PBEsol on r²SCAN+rVV10 geometries gives a free-standing (001) film of 5 cation layers cut from tetragonal (P42/nmc) ZrO2 (indexed on a 3.6 × 3.6 × 5.2 Å cell, bare) (remark: not checked against measurements) a surface formation energy (mean of both faces) of 1.35 J/m², a ΔE_tot w.r.t. the bulk P21/c phase of 513.4 meV per cation, an energy of the parent bulk crystal relative to the bulk monoclinic (P21/c) phase of 78.7 meV per cation and a magnitude of the vacuum-level step across the film of 0.01 eV.
one-shot HSE06 on r²SCAN+rVV10 orbitals and geometries gives a free-standing (-101) film of 8 cation layers cut from monoclinic (P21/c) Hf0.5Zr0.5O2 (Hf and Zr in alternate planes, with 1 × (O replaced by NH) on each face per 35 Å² cell) (remark: not checked against measurements) a surface formation energy (mean of both faces, relative to the crystal and free NH3 and H2O at 0 K) of 1.83 J/m², an energy with respect to the bulk monoclinic (P21/c) phase and isolated NH3 and H2O molecules at 0 K of 499.4 meV per cation and a ΔE_rxn of the bare slab with NH3, evolving H2O, per O exchanged for NH (negative if exothermic) of 0.902 eV.
PBEsol on r²SCAN+rVV10 geometries predicts that a freestanding (110)-oriented monoclinic HfO2 (P21/c) thin film with a thickness of 12 cation layers (adsorbate-free) (remark: not checked against measurements) has a surface formation energy (mean of both faces) of 1.53 J/m², a ΔE_tot w.r.t. the bulk P21/c phase of 301.8 meV per cation and a magnitude of the vacuum-level step across the film of 0.00 eV.